{"compound": "a-InGaZnO4 (low density, 5.53 g/cc)", "system": "hydroxyl's O at interstitial H (charge +1)", "method": "HSE06 on r²SCAN geometries", "remark": "such values missed their lab check; a learned potential made the glass; some sites aren't minima in HSE06; some sites include a lasting rearrangement of the glass", "mean magnitude of the ¹⁷O quadrupolar coupling constant C_Q over the 5 sites coordinated by 2 In and 1 Zn [MHz]": 5.20, "size of the quadrupole coupling C_Q of ¹⁷O (mean over the 3 sites where it's bonded to 3 In) [MHz]": 5.45, "mean magnitude of the ¹⁷O quadrupolar coupling constant C_Q over the 4 sites coordinated by 1 In and 1 Ga [MHz]": 6.78, "size of the quadrupole coupling C_Q of ¹⁷O (mean over the 3 sites where it's bonded to 1 In, 1 Ga and 1 Zn) [MHz]": 5.51}